compound  space group  theory  result
MgN5Ti4  I4/m  r²SCAN, quasi-harmonic to first order  r²SCAN orientation-averaged coefficient of linear thermal expansion at 300 K 7.8 ppm/K; mean αL (r²SCAN, 300–1000 K) 9.6 ppm/K; Grüneisen γ (300 K, r²SCAN) 1.93; isochoric temperature derivative of pressure at 300 K from r2SCAN 6.15 MPa/K
Zn2SnO4  P4122  r²SCAN, quasi-harmonic to first order  r²SCAN orientation-averaged coefficient of linear thermal expansion at 300 K 7.3 ppm/K; mean αL (r²SCAN, 300–1000 K) 8.7 ppm/K; Grüneisen γ (300 K, r²SCAN) 1.25; isochoric temperature derivative of pressure at 300 K from r2SCAN 3.49 MPa/K
Ba3In2O6  I4/mmm  r²SCAN+rVV10, quasi-harmonic to first order  r²SCAN orientation-averaged coefficient of linear thermal expansion at 300 K 11.8 ppm/K; mean αL (r²SCAN, 300–1000 K) 12.8 ppm/K; Grüneisen γ (300 K, r²SCAN) 1.72; isochoric temperature derivative of pressure at 300 K from r2SCAN 3.59 MPa/K
Ti2In2N  R-3m  r²SCAN, quasi-harmonic to first order  r²SCAN orientation-averaged coefficient of linear thermal expansion at 300 K 9.6 ppm/K; mean αL (r²SCAN, 300–1000 K) 10.4 ppm/K; Grüneisen γ (300 K, r²SCAN) 1.44; isochoric temperature derivative of pressure at 300 K from r2SCAN 3.19 MPa/K; linear thermal expansion coefficient along the a axis at 300 K (r2SCAN) 8.0 ppm/K; coefficient of thermal expansion αb in the b direction at 300 K calculated with r2SCAN 8.0 ppm/K
O6Sc3Ti  Ia-3  r²SCAN, quasi-harmonic to first order  r²SCAN orientation-averaged coefficient of linear thermal expansion at 300 K 7.4 ppm/K; mean αL (r²SCAN, 300–1000 K) 8.9 ppm/K; Grüneisen γ (300 K, r²SCAN) 1.51; isochoric temperature derivative of pressure at 300 K from r2SCAN 4.07 MPa/K
pyrophanite (MnO3Ti)  -  r²SCAN, quasi-harmonic to first order  r²SCAN orientation-averaged coefficient of linear thermal expansion at 300 K 8.6 ppm/K; mean αL (r²SCAN, 300–1000 K) 9.9 ppm/K; Grüneisen γ (300 K, r²SCAN) 1.47; isochoric temperature derivative of pressure at 300 K from r2SCAN 4.38 MPa/K
melilite-type MgO7Si2Sr2  -  r²SCAN, quasi-harmonic to first order  r²SCAN orientation-averaged coefficient of linear thermal expansion at 300 K 9.0 ppm/K; mean αL (r²SCAN, 300–1000 K) 10.4 ppm/K; Grüneisen γ (300 K, r²SCAN) 1.19; isochoric temperature derivative of pressure at 300 K from r2SCAN 2.49 MPa/K
shandite-type Rh3S2Tl2  -  r²SCAN+rVV10, quasi-harmonic to first order  r²SCAN orientation-averaged coefficient of linear thermal expansion at 300 K 15.0 ppm/K; Grüneisen γ (300 K, r²SCAN) 2.09; isochoric temperature derivative of pressure at 300 K from r2SCAN 4.40 MPa/K; linear thermal expansion coefficient along the a axis at 300 K (r2SCAN) 8.7 ppm/K; coefficient of thermal expansion αb in the b direction at 300 K calculated with r2SCAN 8.7 ppm/K; axial thermal expansivity (1/c)(dc/dT) at 300 K from the r2SCAN meta-GGA 27.5 ppm/K